First-principles data

Crystal	Space group	System	Theory	Remark	E_vac − E_VBM [eV]
Cl2 Cr1 O2 Tl1	Pmm2	two-dimensional crystal, 1-layer	vdW-DF2	doubtful	6.80
(010)-oriented Pb3 S2 Te1 surface	C2/c	19.5-Å-thick slab	PBEsol	-	4.57
S2 Ti1	C2/m	two-dimensional crystal, 1-layer	r²SCAN	-	6.07
(010)-oriented K1 O5 Ru1 Sr2 surface	Immm	12.2-Å-thick slab	HSE06	not the ground state	5.32
(10-10)-oriented ordered PbSn2S1.5Se1.5 surface	P-3m1	3.6-Å-thick slab	PBEsol	-	4.67
(11-20)-oriented Be1 Cd4 S1 Se4 surface	R3m	4.1-Å-thick slab	r2SCAN+D3(BJ)	-	6.21
At1 La1 O1	P4/nmm	two-dimensional crystal, 2 ML	mTASK	-	6.26
Hf2TiS5Se	Cm	sheet, 2 layers	r2SCAN+D3(BJ)	-	6.28